DFT results

[r²SCAN] ZrAuGa in P63/mmc: D_calc = 10.90 g cm⁻³, mean nearest-neighbor separation = 2.723 Å, lattice parameter along the a axis = 4.457 Å, c-axis lattice parameter = 6.336 Å, minimum nearest-neighbour distance for Au = 2.573 Å
[r²SCAN] HfSiO4 in P-421m: D_calc = 7.446 g cm⁻³, mean nearest-neighbor separation = 1.831 Å, lattice parameter along the a axis = 4.495 Å, c-axis lattice parameter = 5.972 Å, average Hf-site bond length (6 nearest neighbors) = 2.064 Å [expt.: HfSiO4 (hafnon, zircon type, I41/amd): density = 7 g/cm³]
[GGA-PBEsol] Mg2PbSnTe4 in P2/m: D_calc = 6.300 g cm⁻³, mean nearest-neighbor separation = 3.023 Å, lattice parameter along the a axis = 7.540 Å, b = 4.350 Å, c-axis lattice parameter = 7.541 Å, lattice parameter β (conventional cell) = 109.4 °
[r²SCAN] RbSrMgIn in F-43m: D_calc = 3.342 g cm⁻³, mean nearest-neighbor separation = 3.693 Å, lattice parameter along the a axis = 8.529 Å, average Rb-site bond length (8 nearest neighbors) = 3.693 Å
[r²SCAN] LaNiAgGa in R3m: D_calc = 7.593 g cm⁻³, mean nearest-neighbor separation = 2.682 Å, lattice parameter along the a axis = 4.352 Å, c-axis lattice parameter = 15.01 Å, average Ag-site bond length (10 nearest neighbors) = 2.889 Å
[r²SCAN+D3(BJ)] SnInBiSe in P3m1: D_calc = 6.516 g cm⁻³, mean nearest-neighbor separation = 2.780 Å, lattice parameter along the a axis = 4.326 Å, c-axis lattice parameter = 8.200 Å, average Bi-site bond length (3 nearest neighbors) = 2.874 Å
[GGA-PBEsol] CuIrGa2 in Fm-3m: D_calc = 12.05 g cm⁻³, mean nearest-neighbor separation = 2.605 Å, lattice parameter along the a axis = 6.016 Å, average Cu-site bond length (8 nearest neighbors) = 2.605 Å
[r²SCAN] MgCdZn2Te4 in P-42m: D_calc = 5.133 g cm⁻³, mean nearest-neighbor separation = 2.703 Å, lattice parameter along the a axis = 6.281 Å, c-axis lattice parameter = 6.378 Å, average distance d_avg from Te to the 4 nearest atoms = 2.736 Å